DFT results

MgB4 (magnesium tetraboride) in Pnma, No. 62, -1.2% equibiaxial strain in (100) by DFT-PBEsol => average electron effective mass 0.45 mₑ
CH7In3O in P-1 by MGGAC => average electron effective mass 0.70 mₑ
BaCaSc4O8 in F-43m, No. 216 by DFT-r2SCAN => average electron effective mass 0.90 mₑ
Fr3HBr2 in P-3m1, No. 164 by HSEsol => average electron effective mass 0.41 mₑ
CI2Se4 in Pna21, No. 33, at 6 gigapascals by rVV10 => average electron effective mass 0.34 mₑ
Cd2SnSe3S in Cm, +1.2% uniaxial strain along [001] by DFT-PBEsol => average electron effective mass 0.14 mₑ
BeCd3S4 in I-42m, No. 121, -1% [110] uniaxial strain by AM05 => average electron effective mass 0.18 mₑ
NaBiW2S8 in C2/m, No. 12 by DFT-PBEsol => average electron effective mass 0.52 mₑ
double perovskite Sr2CoNbO6 in Fm-3m, No. 225 by DFT-r2SCAN (remark: doubtful) => average electron effective mass 0.53 mₑ
C4H5BrClN3 in P-1, No. 2, +4.5% equibiaxial strain in (001), other strain components zero by HISS => average electron effective mass 3.57 mₑ
BaSrScFeO6 in F-43m, No. 216 by DFT-HSE06 (remark: not the ground state; doubtful) => average electron effective mass 0.62 mₑ
MgGeIn2O5 in P3m1 by DFT (LDA) => average electron effective mass 0.24 mₑ